crystal, symmetry, method, result
tetragonal MgY2CrB, P4/mmm, r²SCAN, elastic stiffness constant C13 32.32 GPa; elastic stiffness constant C33 127.7 GPa; elastic stiffness constant C44 32.43 GPa; maximum local spin moment 2.806 μ_B; ν_H 0.247; v_L (polycrystal) 5.443 km/s
tetragonal Ti4VGa3, I4/mcm, PBEsol, elastic stiffness constant C13 78.71 GPa; elastic stiffness constant C33 222.3 GPa; elastic stiffness constant C44 51.81 GPa; maximum local spin moment 0.270 μ_B; ν_H 0.281; v_L (polycrystal) 6.130 km/s
trigonal YScSb2, P-3m1, PBEsol, elastic stiffness constant C13 48.64 GPa; elastic stiffness constant C33 135.7 GPa; elastic stiffness constant C44 60.06 GPa; ν_H 0.261; v_L (polycrystal) 4.551 km/s; isotropic aggregate V_S 2.589 km/s
rhombohedral RhCo2NiAl4, R-3m, PBEsol, elastic stiffness constant C13 100.1 GPa; elastic stiffness constant C33 366.0 GPa; elastic stiffness constant C44 71.38 GPa; maximum local spin moment 0.441 μ_B; ν_H 0.304